First-principles data

Compound & Space group & System & Method & Remark & Result \\
\hline
c(4×4)β reconstruction of clean GaAs(001) & - & reaction AsH2C(CH3)3(g) → AsHC(CH3)3* + H* (dissociative adsorption) at the two atoms of one dimer (bare As and bare As), middle dimer of the dimer group, 1.28 nm² slab cell & r²SCAN+rVV10 & not checked against measurements; other bonds change too & product energy referenced to the separated reactants 0.40 eV \\
Si (elemental silicon) & - & Te$_\text{Si}$–F$_\text{i}$ pair, charge 0, spin 1/2, about C3v symmetry, nucleus: Si with 3 Si at 2.34 Å and 1 Te at 2.61 Å, with the most spin, mean of 3 alike & r²SCAN on HSE06 geometries & the cell is far too small for this state; sensitive to the k-mesh & local spin population from Voronoi analysis 0.065 electrons \\
single Au atom adsorbed at an A-type, square-microfaceted step of Os(0001) & - & - & transition-state theory on r²SCAN+rVV10 & this method missed its lab check on barriers & interlayer mass-transport rate per path, hopping mechanism, downward, at 25 °C 1e+10 s⁻¹; interlayer mass-transport rate per path, hopping mechanism, downward, at 100 °C 2.6e+10 s⁻¹ \\
NbC & Fm-3m & interstitial Ga & RPBE on r²SCAN geometries & not checked against measurements; the ideal crystal is unstable in this method; it pushes an atom of C off its site & heat of solution of Ga from bulk gallium 7.32 eV \\
ZnTe (F-43m) with 6.25% of the Te atoms replaced by I (1.1×10²¹ cm⁻³) & - & r2SCAN+rVV10 cell dimensions of the dopant-free crystal, periodic dopants in the neutral charge state, local point group -43m & r2SCAN & not checked against measurements & mean nearest-neighbour distance of iodine 2.834 Å; I off-centering distance 0.00 Å; average first-nearest-neighbor (1NN) distance at the host site prior to substitution 2.633 Å \\
(Ba, Mo) co-doped monoclinic ZrO$_2$ (P21/c) with 3.12% Ba and 3.12% Mo on the cation sites & - & stress-free, Zr$_{30}$BaMoO$_{64}$ SQS supercell, one configuration & r²SCAN+rVV10 & not checked against measurements & K$_{VRH}$ 152 GPa; G$_H$ 88 GPa \\
TiSi$_2$ (titanium disilicide) & #63 & Ga diffusion via vacancies, substituting for Si, with an Si vacancy partner, cell setting a < c < b & optB86b-vdW on r²SCAN geometries & the same calculation in r2SCAN missed its lab check & E$_a$ for diffusion at constant c$_v$ 0.69 eV \\
clean ZrN(100) & - & ordered monolayer of the carboxylic acid C13H26O2 (R-COOH → RCOO* + ½ H2, R = dodecyl), packing density 3.82 molecules/nm², 2 per supercell & optB88-vdW on rev-vdW-DF2 geometries & this kind of calculation missed its lab check; such changes were mostly too negative; noisy by about 0.05 eV & work function shift relative to the uncoated surface 0.20 eV \\